Formula  Space group  Case  Functional  Remark  Result
orthorhombic ReMoS3Se  Pmm2  Ga_Re defect (next to 4 S and 2 Se), on 1 of 4 sublattice sites  HISS  -  electronic DOS in a window of about ±0.4 eV centered on the Fermi energy 0.220 states/eV per atom
tetragonal In3ZnBa (100)  I4mm  7.1 Å thick layer  DFT (PBEsol)  -  specific surface energy 0.7 J m-2
trigonal HfScN (11-20)  P3m1  8.0 Å thick layer  vdW-DF-cx  -  vacuum work function 3.3 eV
orthorhombic Ag4ScY  Cmmm  -  DFT (PBEsol)  -  Θ_D (elastic) 264.6 K
orthorhombic SnCdPbTe3 (100)  Imm2  4.4 Å thick layer  hybrid DFT (HSE06)  -  IP 4.8 eV
orthorhombic MgBaH4 (110)  Cmcm  3.9 Å thick layer  DFT (PBEsol)  -  specific surface energy 0.5 J m-2
AgTlO2  R-3m  (10-10) surface, 9.9 Å film  DFT (PBEsol)  -  vacuum work function 5.8 eV
RuSn4  Ccce  (110) surface, 10.9 Å film  DFT (r2SCAN)  doubtful: the cells may differ in a second way, such as a distortion that only some of them made, so their differences needn't come from the stated change  vacuum work function 4.3 eV
tetragonal Sn3In5  P4/mmm  neutral V_In defect (site 1 of 3), Sn-rich environment, 32 atoms per supercell  PET-OMAD-S (machine-learned potential)  doubtful: it relaxed to a cell whose proportions differ from the given one's by over 8%  energy of formation 0.4 eV
tetragonal Ti2HfSi2 (100)  P4/mbm  6.9 Å thick layer  hybrid DFT (HSE06)  -  electronic DOS in a window of about ±0.2 eV centered on the Fermi energy 0.823 states/eV per atom
ReMoTaS6  -  freestanding sheet  vdW-DF3-opt1  -  EA 4.6 eV
monoclinic Al3GaIn4P8  Cm  Sn_Al defect (site 2 of 2), on 1 of 6 sublattice sites  SevenNet-l3i5 (machine-learned potential)  -  substitutional energy 1.2 eV
Ir3Co  R-3m  (11-20) surface, 8.0 Å film  MACE-MPA-0 (machine-learned potential)  -  specific surface energy 2.7 J m-2
cubic InPtBa2O6  Fm-3m  neutral B_i defect, simulation box of 30 atoms  HSEsol  -  electronic DOS in a window of about ±0.4 eV centered on the Fermi energy 0.000 states/eV per atom
BaCuAs  I41md  (110) surface, 6.2 Å film  hybrid DFT (HSE06)  -  specific surface energy 0.5 J m-2
triclinic In6P2As3Sb  P1  neutral V_In defect (site 6 of 6), simulation box of 24 atoms  DFT (PBEsol)  -  calculated HOMO-LUMO energy gap ΔE_HL 0.000 eV
monoclinic Ga3In2P2Sb3  Cm  -  DFT (r2SCAN)  -  calculated largest spacing between adjacent energy levels near the Fermi level 0.279 eV; calculated HOMO-LUMO energy gap ΔE_HL 0.279 eV
tetragonal GaPd2SrSi (100)  P4/nmm  4.3 Å thick layer  DFT (LDA)  -  electronic DOS in a window of about ±0.2 eV centered on the Fermi energy 0.440 states/eV per atom
orthorhombic In2Ga6AsPBi6  Imm2  -  PET-OMat-S (machine-learned potential)  -  formation energy from the elements 0.0 eV per atom
tetragonal Al2PdFe  P4/mmm  Si_Al defect, on 1 of 16 sublattice sites  DFT (r2SCAN)  -  substitutional energy 0.3 eV
cubic Ir3Cr (111)  Pm-3m  6.5 Å thick layer  BLYP  doubtful: it includes the strain energy of another functional's geometry  specific surface energy 2.0 J m-2
monoclinic In4AlGa5As8Bi2  C2  -  DFT (PBEsol)  -  energy relative to the composition-weighted average of In2Al3As4Bi and In2Ga3As4Bi in their I-4m2 forms 4.003 meV/atom
triclinic Ti2HfO6  P1  neutral Li_i defect, 36-atom cell, chemical potentials of the pure elements  DFT (r2SCAN)  -  energy of formation -2.3 eV
ScZr3O  R-3m  -  DFT (r2SCAN)  -  cell length a 6.435 Å; unit cell dimension c 7.885 Å